First-principles data

* monoclinic Pd2WHfZr4Si8 in Cm, no. 8: LAK (remark: doubtful: the cells may differ in a second way, such as a distortion that only some of them made, so their differences needn't come from the stated change) DOS within ~0.4 eV of E_F 0.424 states/eV per atom